DFT results

B3LYP-D4/C-PCM run on first transition state in the aqueous cleavage of the Ge-O bond of Ge(OH)3-OGe(OH)3 (a cluster model of GeO2) by two HF, 3 further explicit waters, etchant at 1 mol/L, its parts already together, associative path; at this point: Ge-F forms and 2 H transfers finished: interatomic distance r(Ge-O) for the bond to the departing group = 1.797 Å, modulus of the imaginary frequency ωi = 146 cm-1, internuclear distance of the nascent Ge–F bond = 2.339 Å, ∠(incoming group···central atom–leaving group) = 84 deg
r2SCAN meta-GGA run on Pd5Al3 (space group Pbam), r2SCAN structure, axes c < a < b finished: Sharvin conductance per unit area through the (001) plane = 0.468 ×10¹⁵ S/m², Sharvin conductance per unit area through the (100) plane = 0.403 ×10¹⁵ S/m², Sharvin conductance per unit area through the (010) plane = 0.424 ×10¹⁵ S/m², Sharvin conductance per unit area through the (110) plane = 0.403 ×10¹⁵ S/m², Sharvin conductance per unit area through the (101) plane = 0.436 ×10¹⁵ S/m², Sharvin conductance per unit area through the (011) plane = 0.470 ×10¹⁵ S/m²
PBEsol + Landauer transport run on Σ21 (4-21)[11-2] symmetric tilt grain boundary in CsCl-type RuAl (remark: the same calculation in r2SCAN missed its lab check on pure metals' clean boundaries) finished: AR = 1.24 fΩ m², electron reflection coefficient R (mean) = 62.5 %, area-normalized Landauer conductance = 0.5057 ×10¹⁵ S/m²
transition-state theory on HSE06-D3(BJ)//r²SCAN+rVV10 run on amorphous TiO2 with 4.1 OH per nm², dicarbonyl(cyclopentadienyl)(ethyl)ruthenium adsorbed, 1.46 nm² cell, gas at 10 Pa (remark: not checked against measurements; one patch of a glass that a learned potential made) finished: log10 of the equilibrium fractional coverage of the molecular (non-dissociated) precursor state at 250 °C, ignoring its reactions = -3.6
LC-ωPBE-D3(BJ)/SMD//B3LYP-D4 run on aqueous Si(OSiH3)2(OH)-OSiH3 + HCl reaction (Si–O cleavage, SiO2 cluster model), direct reaction with 1 M pre-associated etchant without forming an adduct, 3 extra explicit solvent waters (remark: this method missed its lab check) finished: G(reactant complex) − G(separated reactants) at 25 °C = 22.2 kJ mol⁻¹, transition-state free energy at 25 °C for silicon–chlorine bond formation, silicon–oxygen bond cleavage and 2 hydrogen transfers, referenced to infinitely separated reactants = 89.5 kJ mol⁻¹, G(product complex) − G(separated reactants) at 25 °C = 58.0 kJ mol⁻¹
r2SCAN meta-GGA run on hexagonal NTa (space group P-6m2), structure type WC, uniaxial strain ⊥ (11-20), laterally clamped finished: true stress in tension at 18% strain = 66.9 GPa, true stress in tension at 21% strain = 70.2 GPa, true stress in tension at 24% strain = 72.1 GPa, true stress in tension at 27% strain = 72.5 GPa, true stress in tension at 30% strain = 71.9 GPa, true stress in tension at 33% strain = 70.4 GPa
ωB97M-V/SMD//B3LYP-D4 run on the aqueous oxidation of the Si-C bond of SiF3-CH3 (a cluster model of a low-k organosilicate) by HO2⁻, 3 further explicit waters, etchant at 1 mol/L, multistep oxidation (remark: this method missed its lab check; no saddle was found, so a constrained structure stands in for it; in ωB97M-V/SMD it lies below a neighboring minimum, so is no barrier from that side; a structure keeps a stray imaginary mode) finished: Gibbs free energy of the first transition state (Si-O bond formation) relative to the separated reactants at 25 °C = 20.1 kJ mol⁻¹
RPBE//rev-vdW-DF2 run on the reaction HMe-amd* → Me-amd* + H* on Ni/Si-terminated NiSi(111), HMe-amd: N,N'-dimethylacetamidine, Me-amd: N,N'-dimethylacetamidinate finished: barrier height from the adsorbed reactant to the transition state = 0.79 eV, Ea,app (from the gas-phase reactant) = -0.16 eV
HSE06 + transition-state theory with a kT/h prefactor run on a regular Si-O bond near the interface of HfO2/SiO2 on Si0.75Ge0.25(001) strained to Si, 0.5 Å into the amorphous SiO2 from interface 1, the upper (001) face of Si0.75Ge0.25 against SiO2, total charge 0, reaction: Si-O + H2 → Si-H + H-O (remark: one path at one site in one model; may include a change elsewhere in the stack; not checked against measurements) finished: log10 kr (s⁻¹, ZPE-corrected, T = 125 °C) = 1.6, log10 kr (s⁻¹, ZPE-corrected, T = 400 °C) = 6.4
r²SCAN+rVV10 run on a free-standing (110) film of 6 cation layers cut from tetragonal (P42/nmc) ZrO2, indexed on a 3.6 × 3.6 × 5.2 Å cell, with 1 × (O added as a peroxide) on each face per 26 Å² cell (remark: not checked against measurements; it may have no barrier to the lower form; only metastable; the k-mesh can miss a band edge) finished: E_vac − E_CBM(bulk) averaged over both faces = 3.51 eV
HISS run on O vacancy holding two H in amorphous Ga-Zn oxide (Ga:Zn = 1:1), averaged over sites (remark: a learned potential made the glass; not checked against measurements) finished: easiest single-hop barrier for hydrogen migration among the metal cations, charge state 0 = 1.12 eV, lowest single-step barrier for H2 formation from two metal-bound H atoms in charge state 0 = 1.61 eV, minimum single-hop activation energy for 2 M–H → M–H + OH (q = 0) = 1.75 eV
transition-state theory on ωB97M-V//r²SCAN+rVV10 run on amorphous SiO2 with 4.1×10¹⁴ OH/cm², reaction O-H* + Al(iBu)3 → O-Al(iBu)2* + isobutane (Al(iBu)3 = triisobutylaluminium), surface cell area 1.45 nm², p = 10 Pa (remark: r2SCAN+rVV10 missed its lab check on sticking probabilities; one patch of a glass that a learned potential made; the reference surface relaxed to a lower form; the slab has a lower form) finished: log kb (base 10, backward reaction, s⁻¹) at 250 °C = -6.3, log10 of the reaction probability per impingement at T = 250 °C = 0.0
harmonic transition-state theory on RPBE//rev-vdW-DF2 run on the reaction SiI* + H* → HI* + Si* on Si-terminated Mo5Si3(110) finished: log10 of the forward reaction rate per site in s⁻¹ at unit coverages and 200 °C = -6.3, log10 of the forward reaction rate per site in s⁻¹ at unit coverages and 300 °C = -2.9, log10 of the forward reaction rate per site in s⁻¹ at unit coverages and 400 °C = -0.4, log10 of the reverse rate constant in s⁻¹ at 300 °C, per site at unit coverages = 11.9
optB88-vdW//rev-vdW-DF2 run on H atom transfer from adsorbed CH3O to the Si-terminated C54-TiSi2(111) surface, leaving HCHO* (remark: the same calculation in rev-vdW-DF2 missed its lab check) finished: barrier height from the adsorbed reactant to the transition state = 1.41 eV
CCSD(T)//ωB97X-D3(BJ) run on OH⁻ formation from gaseous TeO2(OH) by electron-induced ion-pair dissociation, leaving TeO2⁺ (remark: not checked against measurements; spin-contaminated) finished: thermodynamic energy threshold E_thr at 0 K = 10.54 eV
rev-vdW-DF2//r²SCAN+rVV10 run on a-Si3N4 slab terminated by NH2 (4.3 nm⁻²) and NH (4.3 nm⁻²), reaction [C2H3O2]* + Mo(cht)(CO)3 → [C2H3O2]Mo(cht)(CO)2* + CO (Mo(cht)(CO)3 = tricarbonyl(cycloheptatriene)molybdenum) at a full inhibitor layer of acetic acid (bound by AcOH + NH2* → C2H3O2* + NH3; 4.3 per nm²), less one molecule per cell,, 1.16 nm² supercell (remark: not checked against measurements; an unconfirmed saddle; its edge-sharing tetrahedra may be unusually reactive; one patch of a glass that a learned potential made; the slab has a lower form) finished: energy of the transition state with respect to the separated reactants = 0.92 eV, surface reaction barrier starting from the adsorbed state = 1.66 eV